At the r2SCAN+D3(BJ) level, monoclinic Bi$_2$SO$_6$ (space group C2/c) shows a lowest optical phonon at the zone centre (negative if imaginary) of 65.68 cm⁻¹, a mean electronic relative permittivity of 4.859 and a long-wavelength refractive index (mean over directions) of 2.204.
According to DFT (PBEsol), monoclinic AgCuGa$_2$S$_2$Te$_2$ (space group C2) has a volume of 23.6 Å³ per atom.
At the GFN1-xTB (tight binding) level, rhombohedral Ga$_3$AlN$_4$ (space group R3m) (-1.6% [11$\bar{2}$0] uniaxial strain) shows a volume of 12.7 Å³ per atom.
At the DFT (PBEsol) level, TiNb2TaC4 (space group Pmm2) (remark: without LO-TO splitting) shows a highest zone-center phonon frequency of 673 cm⁻¹.
At the MVS level, orthorhombic Sn$_3$Si$_2$Ge (space group Imm2) shows a hole mass (harmonic mean over directions) of 0.167 m_e.
According to HISS, tetragonal Hf$_4$AuGa (space group I422) has a volume of 20.3 Å³ per atom.
At the WC level, BaAgC2 (space group P4/mmm) shows a volume of 19.0 Å³ per atom.
At the r2SCAN meta-GGA level, chalcopyrite zinc silicon nitride ((110) biaxial strain, ε = +2%) shows a lowest optical phonon at the zone centre (negative if imaginary) of 175.5 cm⁻¹.